Calculated properties

Task: estimate the rev-vdW-DF2 result for HI(ads) on (Co,Si)-terminated CoSi(100) with I preadsorbed at 6.0 nm⁻² (1.17 nm² of surface per periodic cell).
Answer: I-H bond length within the adsorbate 1.66 Å